| crystal | symmetry | functional | remark | result |
|---|---|---|---|---|
| CsRbCdZnF6 | F-43m | GAM | - | mean high-frequency relative permittivity 2.434; directionally averaged long-wavelength refractive index 1.560; Δn (ne − no) 0.000 |
| Ca2AlGaTa2O10 | C2 | HLE16 | - | mean high-frequency relative permittivity 3.711; directionally averaged long-wavelength refractive index 1.927 |
| Hf3ZrO8 | Pm | r2SCAN+D3(BJ) | - | mean high-frequency relative permittivity 5.428; directionally averaged long-wavelength refractive index 2.330 |
| Ba3SnS4 | No. 25 | SG4 | doubtful | mean high-frequency relative permittivity 6.908; directionally averaged long-wavelength refractive index 2.628 |